DFT results

Formula; System; Functional; Remark; Activation barrier (from the adsorbed state) [eV]; Transition-state energy (relative to the separated reactants) [eV]; Reverse barrier (from the adsorbed products) [eV]; Overall barrier (largest rise from any state to a later one, desorption included) [eV]
α-cristobalite SiO2(101) with 4.9 single silanols per nm²; "reaction O-Ni(C5H5)* + N2H4 → O-Ni(NHNH2)* + CpH (co-reactant's ligand exchange; following O-H* + NiCp2 → O-Ni(C5H5)* + CpH; the grafted Ni is bonded to one O of the surface), 1.63 nm² cell"; RPBE//r2SCAN+rVV10; r2SCAN+rVV10 missed its lab check on barriers; 1.75; 1.39; 0.14; 1.75